We ran rMS-RPBEl on a neutral Fe vacancy in HfFe2Ge in No. 225 (32-atom cell, from the pure elements) (remark: doubtful: it includes the strain energy of another functional's geometry) and found that its formation energy E_f is 1.39 eV.

We ran GGA-PBEsol on a (010)-oriented surface of Zr2AlSi2 in No. 15 (7.8 Å film) and found that its surface formation energy is 1.86 J/m^2.

When Cs substituting for Rb (8-fold site) in Rb4CdCl6 in R-3c (1 in 16) is calculated with MN15, the calculated widest band gap in the vicinity of the Fermi level is 6.480 eV and the calculated highest occupied to lowest unoccupied eigenvalue gap is 6.480 eV.

We ran GGA-PBEsol on a neutral Cu interstitial defect in MgZn4S3Te2 in No. 8 (30-atom cell, from the pure elements) and found that its formation energy E_f is 1.70 eV.